{"compound": "manganese nickel phosphide (MnNi₅P)", "space_group": "P4/mmm, tetragonal", "system": "V_Mn⁰ center, supercell size: 28 atoms, reference: pure elements", "method": "PET-OMat-S (machine-learned potential)", "formation energy E_f [eV]": 2.28}
{"compound": "CsHIF7", "space_group": "P-1", "method": "GAM", "remark": "doubtful: it includes the strain energy of another functional's geometry", "E_f [eV atom⁻¹]": -2.00}
{"compound": "yttrium niobium silicide (YNbSi)", "space_group": "I4/mmm, tetragonal", "system": "(100)-oriented surface, 7.9 Å thick layer", "method": "HISS", "calculated bandgap energy [eV]": 0.00}
{"compound": "Pt₂SSe₂Te", "space_group": "P2₁, monoclinic", "system": "nanosheet, 4L", "method": "rVV10", "remark": "doubtful", "conduction band minimum below the vacuum level [eV]": 5.53}
{"compound": "BaRhO₆I", "space_group": "P312, trigonal", "system": "(112̄0)-oriented surface, 10.5 Å thick layer", "method": "mBEEF", "conduction band minimum below the vacuum level [eV]": 4.71}
{"compound": "Ag2Sn", "system": "(100) film, about 7 Å thick", "method": "N12", "E_vac − E_F [eV]": 3.92}
{"compound": "full-Heusler FeCo₂Ge", "method": "r2SCAN+SOC", "remark": "doubtful: the average over energy may be far from the value at the Fermi level itself, and can even change the other way", "density of states within about 0.4 eV of the Fermi energy [states/eV per atom]": 0.265}
{"compound": "Zr2I5Cl", "space_group": "Amm2", "method": "mBJ", "calculated width of the largest electronic gap close to E_F [eV]": 0.787, "calculated HOMO-LUMO energy gap ΔE_HL [eV]": 0.667}
{"compound": "Hf-Pt-Pb compound HfPt₅Pb₂", "space_group": "I4/mmm, tetragonal", "method": "DFT (LDA)", "density of states within about 0.4 eV of the Fermi energy [states/eV per atom]": 0.478}
{"compound": "magnesium zinc tin oxide (Mg₃ZnSn₂O₈)", "space_group": "Imm2, orthorhombic", "system": "V_Mg⁰ center (6-fold site), supercell size: 28 atoms, reference: pure elements", "method": "r2SCAN+D3(BJ)-ATM", "formation energy E_f [eV]": 9.12}
{"compound": "silver copper phosphide (AgCu₅P)", "space_group": "P4/mmm, tetragonal", "system": "Te_P center, 1-in-4 replacement", "method": "DFT-HSE06", "energy of substitution [eV]": 0.83}
{"compound": "Rh-Co-Zn-Ga compound RhCoZnGa", "space_group": "F4̄3m, cubic", "system": "Rh_Co⁰ center, supercell size: 32 atoms, reference: pure elements", "method": "DFT-PBEsol", "formation energy E_f [eV]": -0.88}
{"compound": "LaAg2Al2", "space_group": "I4/mmm", "system": "(100) surface, 9.0 Å film", "method": "DFT-r2SCAN", "E_vac − E_F [eV]": 3.77}
{"compound": "V₄ZnC₂S", "space_group": "P6̄m2, hexagonal", "system": "(112̄0)-oriented surface, 7.5 Å thick layer", "method": "DFT (LDA)", "E_vac − E_F [eV]": 4.41}
{"compound": "TiPt₂S₂Se₄", "space_group": "P3̄m1, trigonal", "system": "Pt_Ti⁰ center, supercell size: 36 atoms, reference: pure elements", "method": "r2SCAN+D3(BJ)", "formation energy E_f [eV]": 3.78}
{"compound": "magnesium copper oxide (MgCu₂O₄)", "space_group": "I4₁/amd, tetragonal", "method": "DFT-r2SCAN", "unit-cell edge length a [Å]": 5.409, "c-axis length [Å]": 10.76}
{"compound": "potassium sodium zinc oxide (KNaZnO₂)", "space_group": "C2/c, monoclinic", "system": "(001)-oriented surface, 8.9 Å thick layer", "method": "DFT-r2SCAN", "ionisation energy [eV]": 3.79}
{"compound": "Ga5PAs3Sb", "space_group": "Cm", "system": "(010) surface, 4.0 Å film", "method": "HISS+SOC", "calculated min. direct gap [eV]": 2.487}
{"compound": "V2Se3", "system": "neutral Se vacancy (site 1 of 3) in a sheet, 30-atom cell", "method": "DFT (LDA)", "E_vac − E_F [eV]": 5.19}
{"compound": "Ta-Nb compound Ta₂Nb₅", "space_group": "R3̄m, rhombohedral", "system": "(0001)-oriented surface, 13.3 Å thick layer", "method": "DFT (LDA)", "density of states within about 0.2 eV of the Fermi energy [states/eV per atom]": 1.234}
{"compound": "Mg-Ta-Ir compound MgTaIr₂", "space_group": "P4/mmm, tetragonal", "method": "PET-OMAD-S (machine-learned potential)", "elastic constant C44 [GPa]": 111.4, "polycrystalline Poisson's ratio ν (Hill average)": 0.287, "v_L (polycrystal) [km/s]": 4.241, "aggregate shear-wave velocity V_S [km/s]": 2.316, "Debye characteristic temperature from elastic data [K]": 309.2}
{"compound": "magnesium yttrium selenide (MgY₂Se₃)", "space_group": "I4/mmm, tetragonal", "system": "(100)-oriented surface, 7.9 Å thick layer", "method": "DFT-HSE06", "density of states within about 0.2 eV of the Fermi energy [states/eV per atom]": 0.323}
{"compound": "Co4Al13", "space_group": "Pnnm", "system": "Si substituting for Al (site 8 of 15), 1 in 78", "method": "DFT (LDA)", "remark": "doubtful: it includes the strain energy of another functional's geometry", "energy of substitution [eV]": 0.39}
{"compound": "Sb2Se2Te", "space_group": "R3m", "system": "Cl substituting for Se (6-fold site), 1 in 14", "method": "HSE06+D3(BJ)", "remark": "doubtful: it includes the strain energy of another functional's geometry", "energy of substitution [eV]": 0.15}